Simulation summary

Crystal & Symmetry & System & Functional & Remark & Result \\
\hline
hydroxyl-terminated beta-Ga2O3 (010) surface carrying 5.8 OH/nm² at terminal sites and 5.8 OH/nm² at bridging sites & - & adsorbed product of the step OH* + aniline → NHPh* + H2O, coverage 0.73 per nm² & r²SCAN on r²SCAN+rVV10 geometries & the product may have lower forms & shift of the vacuum level by the adsorbate (relative to the adsorbate-free surface) 0.24 eV \\
amorphous Si3N4 with 4.3 NH2 and 4.3 NH per nm², carrying the product of N-H* + Mo(NtBu)2(NMe2)2 → N-Mo(NtBu)2(NMe2)* + HNMe2 & - & reaction Mo(NtBu)2(NMe2)* + H2 → MoH(NtBu)2* + HNMe2, 2.33 nm² cell & rev-vdW-DF2//r²SCAN+rVV10 & not checked against measurements; its edge-sharing tetrahedra may be unusually reactive; one patch of a glass that a learned potential made; the adsorbed and transition states count from slightly different forms of the surface; the reference surface relaxed to a lower form; the slab has a lower form & activation barrier (from the adsorbed state) 1.42 eV \\
gaseous Mo(CH3CH(CH3)O)Cl3 & - & - & ωB97X-D3(BJ) & - & dipole moment 4.53 D \\
Pca21-phase ZrO2 with aluminum on 6.25% of its cation sites, 1.56% of its O sites vacant to compensate and a further 1.56% vacant without compensation & - & stress-free, one quasi-random Zr30Al2O62 cell & r²SCAN+rVV10 & not checked against measurements; uncertain, as one strain is very soft & Hill bulk modulus 186 GPa; Hill shear modulus 84 GPa \\
free pair of neutral potassium and molybdenum atoms & - & lowest electronic state found, relative to the separate atoms & scalar-relativistic Hartree-Fock & not checked against measurements & interaction energy (2 Å apart) 5.046 eV; interaction energy (2.2 Å apart) 3.042 eV; interaction energy (2.4 Å apart) 1.872 eV; interaction energy (2.6 Å apart) 1.145 eV; interaction energy (2.8 Å apart) 0.677 eV; interaction energy (3 Å apart) 0.375 eV \\
ordered Hf0.5Zr0.5O2 & P-1, No. 2 & Ga_Zr defect, an ordered alloy, in the growth that favours it most, with chemical potentials relative to the elements of -3.57 eV for Ga and -9.04 eV for Zr & r²SCAN with HSE06 band edges & not checked against measurements & formation energy with Fermi level at valence band top (charge +1) 1.58 eV; formation energy with Fermi level at valence band top (charge -1) 3.56 eV; formation energy with Fermi level at valence band top (charge -2) 8.81 eV; formation energy with Fermi level at valence band top (charge -3) 14.11 eV; formation energy with Fermi level in mid gap 0.87 eV \\
reaction Rh(CH2CHCHCH2)Cp(g) + 9 NH3(g) → Rh(s) + 9 HCN(g) + 29/2 H2(g) & - & - & r²SCAN+rVV10//rev-vdW-DF2 & this method missed its lab check, putting depositions too far uphill & electronic reaction energy 20.15 eV; reaction free energy with each gas at 1 bar (200 °C) 8.23 eV; reaction free energy with each gas at 1 bar (300 °C) 6.43 eV; reaction free energy with each gas at 1 bar (400 °C) 4.59 eV \\
amorphous In-Ga-Zn oxide (In:Ga:Zn = 5:1:3) & - & O atom (bonded to 1 Ga and 2 Zn; 3.26 Å from the defect) at an O vacancy holding one H (charge +1; as H on metal; the missing O was bonded to 2 In and 2 Zn; nearest metals Zn at 1.7 Å, In at 2.5 Å, In at 2.7 Å, Zn at 2.8 Å and Ga at 3.1 Å) & LAK on r²SCAN geometries & such values missed their lab check; a learned potential made the glass; includes a lasting rearrangement of the glass & quadrupole coupling C_Q of ¹⁷O 4.40 MHz \\